DFT results

ordered Cd$_{0.25}$Zn$_{0.75}$S$_{0.5}$Se$_{0.5}$ (space group Cmm2, No. 35)
functional: DFT-r2SCAN
heat of formation: -0.9 eV atom⁻¹

Fe6GaCd (space group P4/mmm)
functional: DFT-HSE06
remark: doubtful: it relaxed to a cell whose proportions differ from the given one's by over 8%
heat of formation: 0.0 eV atom⁻¹

K$_{2}$ZrTaO$_{6}$ (space group Fm-3m, No. 225)
functional: DFT-HSE06
heat of formation: -2.6 eV atom⁻¹

SrAuIn$_{3}$ (space group I4mm, No. 107)
functional: DFT (LDA)
remark: doubtful: it includes the strain energy of another functional's geometry
heat of formation: -0.5 eV atom⁻¹

NaCa3Ta2O9 (space group P-3m1)
functional: DFT (LDA)
remark: doubtful: it includes the strain energy of another functional's geometry
heat of formation: -3.0 eV atom⁻¹

Hf$_{5}$Pd$_{3}$ (space group P4/mmm, No. 123)
functional: RPA@r²SCAN
heat of formation: -0.5 eV atom⁻¹

Sn$_{2}$ZnSSe$_{2}$ (space group Cmc2$_{1}$, No. 36)
functional: PET-MAD-S 1.6 (machine-learned potential)
heat of formation: -0.6 eV atom⁻¹

Ga$_{2}$Al$_{2}$BAs$_{5}$ (space group P1, No. 1), P1 ordered phase, 53% dissimilar pairs
functional: DFT-r2SCAN
heat of formation: -0.4 eV atom⁻¹

ordered CoSi$_{0.5}$Ge$_{0.5}$ (space group P2$_{1}$, No. 4)
functional: DFT-HSE06
heat of formation: -0.1 eV atom⁻¹

Ta$_{2}$MnAu$_{9}$ (space group P4/mmm, No. 123)
functional: DFT-PBEsol
heat of formation: 0.2 eV atom⁻¹

Pd$_{5}$CuCd$_{4}$ (space group P4/mmm, No. 123)
functional: DFT-r2SCAN
heat of formation: -0.4 eV atom⁻¹

La$_{2}$Co$_{2}$Ga (space group R-3m, No. 166)
functional: DFT (LDA)
heat of formation: -0.2 eV atom⁻¹